Calculated properties

Compound; Space group; Case; Functional; Remark; Surface energy [J/m2]
MgIr2O6; P42/mnm; (001) face, 9.3 Å film; r2SCAN; -; 2.4
TiNb2Ru3; P-3m1; (11-20) surface, 8.8 Å film; rev-vdW-DF2; doubtful: it includes the strain energy of another functional's geometry; 2.3
InSnBr3; R-3; (0001) face, 14.2 Å film; MACE-MPA-0 (machine-learned potential); -; 0.1
PdNi5; P-6m2; (11-20) face, 3.8 Å film; MACE-MPA-0 (machine-learned potential); -; 2.0